Computed values

Crystal	Space group	Case	Functional	Remark	Result
Pb2HfTiO6	P4/mmm	-	PBEsol	-	direction-averaged hole mass m$_{h}$ (harmonic mean) 0.430 mₑ
GaAlAs2	P3m1	+2.4% biaxial strain in the (0001) plane	PBEsol	-	direction-averaged hole mass m$_{h}$ (harmonic mean) 0.132 mₑ
TiAl$_{2}$SrO$_{6}$	R32	at 2.5 GPa	PBEsol	-	direction-averaged hole mass m$_{h}$ (harmonic mean) 1.339 mₑ
Ga$_{3}$InB$_{4}$O$_{12}$	R32	-	PBE	doubtful	direction-averaged hole mass m$_{h}$ (harmonic mean) 3.528 mₑ
MgTiO3	C2/m	+3% biaxial strain in the (001) plane, other dimensions held	PBE	-	direction-averaged hole mass m$_{h}$ (harmonic mean) 3.300 mₑ; strain energy 15.96 meV atom⁻¹; average of the two in-plane principal stresses (tension taken as positive) 7.682 GPa
GeHf2O6	C222	-2% biaxial strain in the (100) plane	PW91	doubtful	direction-averaged hole mass m$_{h}$ (harmonic mean) 2.774 mₑ
Cd$_{2}$ZnMg$_{3}$S$_{3}$Se$_{3}$	Cm	[010] axis strained uniaxially by +3%	r2SCAN	-	direction-averaged hole mass m$_{h}$ (harmonic mean) 0.473 mₑ; strain energy 3.522 meV atom⁻¹; stress along the uniaxial loading direction (positive for tension) 1.567 GPa
W2MoS4Se2	-	sheet, +4% biaxial strain in its plane	PBEsol	-	direction-averaged hole mass m$_{h}$ (harmonic mean) 1.558 mₑ; strain energy 45.05 meV atom⁻¹; average in-plane stress σ$_{2D}$ (+ tensile, − compressive) 5.813 N/m